First-principles data

Q: What does r²SCAN give for AgScMoO5 (space group C2/c)?
A: The formation energy per atom is -2.2 eV/atom.